Calculated properties

With RPBE at r²SCAN's lattice, we obtain for a magnesium–silicon defect pair (Mg_Si–Si_C) in 4H-SiC (4H, q = +4, Cs symmetry) (remark: further local modes may be missing) a mean Si–C distance (defect Si to 3 C neighbours) of 1.847 Å.